crystal	space group	case	theory	static dielectric constant εs (AMSET input)	effective phonon energy for polar optical scattering [meV]
InGeTe3	#148	temperature: 900, bands: hse06, carriers: electrons, doping: 19	phonons at Γ and the response to a field (r2SCAN+rVV10)	17.9	16
copper aluminium ditelluride	#122	-	phonons at Γ and the response to a field (r2SCAN+rVV10)	10.1	36
Ga7AlAs8	F-43m	-	phonons at Γ and the response to a field (r2SCAN)	13.1	36
Bi4Te3Se3	#160	-	phonons at Γ and the response to a field (r2SCAN+rVV10)	61.5	18
Bi2Se2S	#166	-	phonons at Γ and the response to a field (r2SCAN+rVV10)	55.1	26
KCuZrS3 (potassium copper zirconium sulfide)	#63	-	phonons at Γ and the response to a field (r2SCAN)	35.7	31
TiSn9O20	C2/m	-	phonons at Γ and the response to a field (r2SCAN)	14.8	71
Cu2BeSiTe4	#121	-	phonons at Γ and the response to a field (r2SCAN)	12.1	40
In2Te2S	#160	temperature: 600, bands: hse06, carriers: holes, doping: 19	phonons at Γ and the response to a field (r2SCAN+rVV10)	15.1	23
WZ indium monophosphide	-	-	phonons at Γ and the response to a field (r2SCAN+rVV10)	12.0	42
ScInS3 (scandium indium sulfide)	#36	-	phonons at Γ and the response to a field (r2SCAN)	11.9	40
MgBeSn2P4 (magnesium beryllium tin phosphide)	#82	temperature: 900, carriers: electrons, doping: 19	phonons at Γ and the response to a field (r2SCAN+rVV10)	11.4	43
Rb2MgSiTe4	I-42m	-	phonons at Γ and the response to a field (r2SCAN)	7.9	16
skutterudite Sn3Ir2S3	-	-	phonons at Γ and the response to a field (r2SCAN)	18.1	23
AgInS2	Pna21	-	phonons at Γ and the response to a field (r2SCAN)	9.4	33
ZrSnTe4	Cmc21	-	phonons at Γ and the response to a field (r2SCAN)	14.7	15